Simulation summary

tetragonal Cu2CaGeTe4 (I-42m), under biaxial strain of -0.8% in the (100) plane by PBEsol (remark: without LO-TO splitting) => highest optical phonon frequency at Γ 225 1/cm
tetragonal MoAu3Zn2 intermetallic (P4/mmm) by PBEsol => average volume per atom 15.5 Å^3/atom